Simulation summary

At the r²SCAN level, HfMgO3 [R-3] shows a V/N of 11.5 Å³ per atom.